According to r2SCAN+rVV10, a neutral Mg vacancy in MgHgTe2 [R3m] (Mg-rich) has an energy of formation of 3.59 eV.
At the r2SCAN level, a neutral Zn vacancy in orthorhombic CaZn₂Si₂O₇·H₂O [Aea2] (Zn-rich limit) shows an energy of formation of 7.06 eV.